rhombohedral Ca₂PbBiO₆ (R3, no. 146); MACE-MPA-0 (machine-learned potential); volume 15.0 A^3/atom